When Al2SeS [R3m] is calculated with LDA, the minimum optical phonon frequency ω_min at the Γ point (imaginary modes negative) is 73.45 cm⁻¹.
We ran PBE+U on monoclinic CrFePbO5 [C2/m] and found that its magnetic moment per atom is 0.50 μB per atom.